DFT results

According to optB88-vdW, PtZn3 (P-6m2) has a K_0 of 102 GPa. According to DFT-LDA, PbSi5C6 (C222) has a cell volume per atom of 11 Å^3/atom.